Computed values

Task: estimate the PET-MAD-S 1.6 (machine-learned potential) result for ordered LiGa0.5Al0.5Te2 in I-4.
Answer: E_f -0.82 eV/atom